{"formula": "KNb3O8", "sg": "Cmcm", "case": "W on Nb's site, site 8f at 0 0.37 0.06", "xc": "r2SCAN with HSE06 band edges", "remark": "further charges may be stable", "unpaired electrons (charge +1)": 0.00, "unpaired electrons (charge 0)": 1}
{"formula": "La3CuGeSe7", "sg": "P63", "case": "Cu_La defect", "xc": "r2SCAN+rVV10 with HSE06 band edges", "unpaired electrons (charge 0)": 0.00, "unpaired electrons (charge -1)": 1, "unpaired electrons (charge -2)": 0.00}